formula	system	method	remark	(0/-1) charge transition level above the VBM of 4H-SiC [eV]
interstitial H near the interface of nitrided SiO2 on 4H-SiC(11-20)	3.8 Å into the amorphous SiO2 from interface 2, bonded to 1 N at charge +1, bonded to 1 Si at charge -1	r²SCAN	one site in one model; a metastable level in HSE06; the same calculation in HSE06 missed its lab check	0.75